Simulation summary

Calculations on a single Co adatom on the Ta_0.75Ru_0.25 top layer of Ta(110) with RPBE (remark: not checked against measurements; the added element's arrangement is assumed) yield an Ea for hopping along the fast-diffusion direction of 0.616 eV.

Calculations on a shorted capacitor of wurtzite Al0.86B0.14N (0001) between Mo-ended MoN(0001) electrodes (8 cation planes thick, ordered alloy with zigzag chains of the rarer cation, NiAs-type MoN strained to fit the film, single domain) with LDA on r²SCAN+rVV10 geometries (remark: the same calculation in r2SCAN+rVV10 missed its lab check; the electrode is strained by up to 6.4%; an interface reacted; includes any change in the interface's bonding) yield a change in electron Schottky barrier height on polarization reversal (P away from minus toward the electrode) of -0.17 eV.